DFT results

r²SCAN+rVV10 with HSE06 band edges run on MgO (100) (Fm3̄m)/KF (100) (Fm3̄m) finished: valence band offset ΔEv (positive if lower in the substrate) = 2.85 eV, conduction band offset ΔEc (positive if lower in the substrate) = 1.14 eV